{"formula": "the gas-phase ligand exchange RuHF4 + BH3 → RuH2F3 + BH2F", "xc": "ωB97X-D3(BJ)", "remark": "a species has a lower, rearranged form; a species is a high-lying doublet, not what would really form", "Ru-H distance (new bond in the first product) [Å]": 1.53, "Ru-H Mayer bond order (new bond in the first product)": 0.94, "Hirshfeld charge on the Ru in the first product [e]": 0.71}